First-principles data

| formula | space group | case | theory | result |
|---|---|---|---|---|
| tetragonal Mg$_{4}$PbSeTe$_{4}$ | I4/mmm | at 4 GPa | LDA | atomic volume 24.4 Å^3/atom |
| tetragonal AsBeCs | P4/nmm | - | PBEsol | E$_{f}$ -0.33 eV atom⁻¹ |